At the hybrid DFT (HSE06) level, an O vacancy near the interface of monoclinic-phase HfO2(001) on an amorphous SiO2 layer (in the amorphous SiO2, 2.0 Å away from interface 1) (remark: one site in one model; shallow levels aren't counted; a nearby site is lower; a lower state of another sort isn't counted) shows a stable charge state with the Fermi level at the VBM of monoclinic HfO2 of 2 e and a lowest-energy charge state with EF at the CBM of monoclinic HfO2 of 0.00 e.